DFT results

According to MACE-MPA-0+D3(BJ) (machine-learned potential), Nb2Mo2O11 (space group R-3m) has a shear modulus (Hill average) of 28.76 GPa, a Young's modulus (Hill average) of 72.78 GPa, an elastic constant C11 of 131.3 GPa, an elastic constant C12 of 45.49 GPa, an elastic constant C13 of 28.83 GPa and an elastic constant C33 of 52.13 GPa. At the PET-MAD-S 1.6 (machine-learned potential) level, Ag2Ba (space group P6/mmm) shows a shear modulus (Hill average) of 16.18 GPa, a Young's modulus (Hill average) of 43.06 GPa, an elastic constant C11 of 74.83 GPa, an elastic constant C12 of 44.01 GPa, an elastic constant C13 of 28.35 GPa and an elastic constant C33 of 48.22 GPa. At the SevenNet-l3i5 (machine-learned potential) level, Al6Ni2Au3PtZr4Hf2 (space group Cm) shows a shear modulus (Hill average) of 29.41 GPa, a Young's modulus (Hill average) of 82.05 GPa, a highest zone-centre vibration of the computed cell of 299.7 cm⁻¹, an energy of mixing from HfZr2Pt2NiAl3 and HfZr2Au2NiAl3 in the Amm2 structure of 4.248 meV/atom, a Poisson's ratio (Hill average) of 0.395 and a longitudinal speed of sound in a polycrystal of 4.277 km/s. At the PET-OMAD-S (machine-learned potential) level, Pd3La3CdLi2 (space group Amm2) shows a shear modulus (Hill average) of 19.58 GPa, a Young's modulus (Hill average) of 52.26 GPa, a highest zone-centre vibration of the computed cell of 341.8 cm⁻¹, an energy of mixing from LiLaPd and CdLaPd in the P-62m structure of -9.944 meV/atom, a Poisson's ratio (Hill average) of 0.335 and a longitudinal speed of sound in a polycrystal of 3.300 km/s. According to PET-MAD-S 1.6 (machine-learned potential), PdTa5 (space group Cmmm) has a shear modulus (Hill average) of 63.48 GPa, a Young's modulus (Hill average) of 169.7 GPa, a Poisson's ratio (Hill average) of 0.337, a longitudinal speed of sound in a polycrystal of 4.011 km/s, a transverse speed of sound in a polycrystal of 1.991 km/s and an elastic Debye temperature of 256.3 K. According to PET-OMat-S (machine-learned potential), Ni2CoPtSi2 (space group P4mm) has a shear modulus (Hill average) of 69.45 GPa, a Young's modulus (Hill average) of 186.8 GPa, an elastic constant C11 of 250.8 GPa, an elastic constant C12 of 177.2 GPa, an elastic constant C13 of 148.7 GPa and an elastic constant C33 of 371.9 GPa. According to MACE-MPA-0 (machine-learned potential), GaNi2Ca2C (space group Immm) has a shear modulus (Hill average) of 28.05 GPa, a Young's modulus (Hill average) of 73.15 GPa, a Poisson's ratio (Hill average) of 0.304, a longitudinal speed of sound in a polycrystal of 4.853 km/s, a transverse speed of sound in a polycrystal of 2.575 km/s and an elastic Debye temperature of 325.3 K. According to PET-OMat-S (machine-learned potential), Co3WTi2Ge3 (space group Amm2) has a shear modulus (Hill average) of 82.20 GPa, a Young's modulus (Hill average) of 214.9 GPa, a Poisson's ratio (Hill average) of 0.307, a longitudinal speed of sound in a polycrystal of 5.695 km/s, a transverse speed of sound in a polycrystal of 3.005 km/s and an elastic Debye temperature of 418.4 K. According to GGA-PBEsol, AgCa2N (space group Cmcm) has a shear modulus (Hill average) of 34.97 GPa, a Young's modulus (Hill average) of 87.07 GPa, a Poisson's ratio (Hill average) of 0.245, a longitudinal speed of sound in a polycrystal of 4.921 km/s, a transverse speed of sound in a polycrystal of 2.860 km/s and an elastic Debye temperature of 350.3 K. According to PET-OMat-S (machine-learned potential), Na2BeSiSe4 (space group I-4) (remark: doubtful: the cell is unstable against strain in DFT) has a shear modulus (Hill average) of 11.78 GPa, a Young's modulus (Hill average) of 31.62 GPa, an elastic constant C11 of 69.97 GPa, an elastic constant C12 of 22.78 GPa, an elastic constant C13 of 27.18 GPa and an elastic constant C33 of 31.13 GPa. According to MACE-MPA-0 (machine-learned potential), chalcopyrite ZnSiP2 (space group I-42d) has a shear modulus (Hill average) of 43.56 GPa, a Young's modulus (Hill average) of 112.9 GPa, an elastic constant C11 of 135.1 GPa, an elastic constant C12 of 71.20 GPa, an elastic constant C13 of 73.37 GPa and an elastic constant C33 of 122.2 GPa. According to MACE-MPA-0 (machine-learned potential), GaCo2Nb2Sb (space group I-42d) has a shear modulus (Hill average) of 78.04 GPa, a Young's modulus (Hill average) of 203.7 GPa, an elastic constant C11 of 291.9 GPa, an elastic constant C12 of 111.7 GPa, an elastic constant C13 of 113.2 GPa and an elastic constant C33 of 309.2 GPa. According to GGA-PBEsol, IrCuS2 (space group P2_1/m) has a shear modulus (Hill average) of 31.36 GPa, a Young's modulus (Hill average) of 86.79 GPa, a Poisson's ratio (Hill average) of 0.384, a longitudinal speed of sound in a polycrystal of 4.730 km/s and a transverse speed of sound in a polycrystal of 2.055 km/s. According to PET-MAD-S 1.6 (machine-learned potential), Y2VAsO8 (space group I-4) has a shear modulus (Hill average) of 70.43 GPa, a Young's modulus (Hill average) of 183.1 GPa, a highest zone-centre vibration of the computed cell of 827.4 cm⁻¹, an energy of mixing from YVO4 and YAsO4 in the I41/a structure of -6.884 meV/atom, a Poisson's ratio (Hill average) of 0.300 and a longitudinal speed of sound in a polycrystal of 6.957 km/s. According to PET-OMat-S+D3(BJ) (machine-learned potential), SnCdAg2TeS2Se (space group Cm) has a shear modulus (Hill average) of 12.19 GPa, a Young's modulus (Hill average) of 33.70 GPa, a highest zone-centre vibration of the computed cell of 301.6 cm⁻¹, an energy of mixing from Ag2CdSnS3Se and Ag2CdSnTe3Se in the Cm structure of 10.73 meV/atom, a Poisson's ratio (Hill average) of 0.383 and a longitudinal speed of sound in a polycrystal of 3.410 km/s. At the r²SCAN level, MnLi2Br2Cl2 (space group Pmm2) shows a shear modulus (Hill average) of 14.32 GPa, a Young's modulus (Hill average) of 35.89 GPa, a largest spin moment on one atom of 4.566 μB, a Poisson's ratio (Hill average) of 0.253, a longitudinal speed of sound in a polycrystal of 3.648 km/s and a transverse speed of sound in a polycrystal of 2.097 km/s. According to PET-MAD-S 1.6 (machine-learned potential), InAgCa2Se4 (space group I-42m) has a shear modulus (Hill average) of 4.20 GPa, a Young's modulus (Hill average) of 12.17 GPa, an elastic constant C11 of 42.00 GPa, an elastic constant C12 of 38.35 GPa, an elastic constant C13 of 37.05 GPa and an elastic constant C33 of 41.44 GPa. At the PET-OMat-S (machine-learned potential) level, Nb3TaZr2N2 (space group Imma) shows a shear modulus (Hill average) of 60.37 GPa, a Young's modulus (Hill average) of 163.6 GPa, a highest zone-centre vibration of the computed cell of 539.4 cm⁻¹, an energy of mixing from ZrNb2N and ZrTa2N in the P4/nmm structure of -1.924 meV/atom, a Poisson's ratio (Hill average) of 0.355 and a longitudinal speed of sound in a polycrystal of 5.477 km/s. According to MACE-MPA-0 (machine-learned potential), Ru2CaO6 (space group P-31m) has a shear modulus (Hill average) of 29.87 GPa, a Young's modulus (Hill average) of 78.12 GPa, an elastic constant C11 of 165.1 GPa, an elastic constant C12 of 83.46 GPa, an elastic constant C13 of 41.18 GPa and an elastic constant C33 of 58.53 GPa. According to GGA-PBEsol, PdPtTe2Se2 (space group Pc) has a shear modulus (Hill average) of 27.45 GPa, a Young's modulus (Hill average) of 75.67 GPa, a Poisson's ratio (Hill average) of 0.378, a longitudinal speed of sound in a polycrystal of 3.902 km/s, a transverse speed of sound in a polycrystal of 1.727 km/s and an elastic Debye temperature of 208.7 K. At the GGA-PBEsol level, Sc8Si4Te3Se (space group R-3m) shows a shear modulus (Hill average) of 41.28 GPa, a Young's modulus (Hill average) of 104.8 GPa, an elastic constant C11 of 124.3 GPa, an elastic constant C12 of 43.64 GPa, an elastic constant C13 of 57.07 GPa and an elastic constant C33 of 118.5 GPa. At the HSE level, AuK3Br2 (space group Immm) shows a shear modulus (Hill average) of 7.00 GPa, a Young's modulus (Hill average) of 17.74 GPa, a Poisson's ratio (Hill average) of 0.268, a longitudinal speed of sound in a polycrystal of 2.531 km/s, a transverse speed of sound in a polycrystal of 1.425 km/s and an elastic Debye temperature of 140.3 K. At the PET-MAD-S 1.6 (machine-learned potential) level, IrRh2S8 (space group P-1) shows a shear modulus (Hill average) of 61.36 GPa, a Young's modulus (Hill average) of 152.9 GPa, a highest zone-centre vibration of the computed cell of 431.1 cm⁻¹, an energy of mixing from Ir3S8 and Rh3S8 in the R-3 structure of 3.618 meV/atom, a Poisson's ratio (Hill average) of 0.246 and a longitudinal speed of sound in a polycrystal of 5.535 km/s. At the PET-OMat-S (machine-learned potential) level, TiTa2NbC4 (space group P4/mmm) shows a shear modulus (Hill average) of 176.3 GPa, a Young's modulus (Hill average) of 440.1 GPa, an elastic constant C11 of 519.7 GPa, an elastic constant C12 of 224.4 GPa, an elastic constant C13 of 132.8 GPa and an elastic constant C33 of 603.5 GPa.